| crystal | symmetry | method | result |
|---|---|---|---|
| AuZn4 | I4/m | r2SCAN meta-GGA | principal component of the electric field gradient at the zinc site -1.15 ×10²¹ V/m²; asymmetry parameter of the electric field gradient at Zn 0.95; magnitude of CQ(Zn) 3.40 MHz; highest pure quadrupole resonance frequency of zinc 0.907 MHz |
| Al3PdSi2Zr3 | P-62m, #189 | r2SCAN meta-GGA | shear modulus G 63.8 GPa; elastic modulus 166 GPa; Poisson's ratio σ 0.30; crystal density 5.63 g/cc; bulk modulus under hydrostatic loading 141 GPa; universal anisotropy 0.68 |